Simulation summary

2H-zinc(II) sulfide (hexagonal wurtzite as starting point) was studied in PET-OMat-S (machine-learned potential), where its relative energy E$_{rel}$ (reference: P63mc structure) equals 1.40 meV/atom.

B1 carborundum was studied in DFT-PBE (remark: doubtful: it includes the strain energy of another functional's geometry), where its relative energy E$_{rel}$ (reference: P63mc structure) equals 738.8 meV/atom.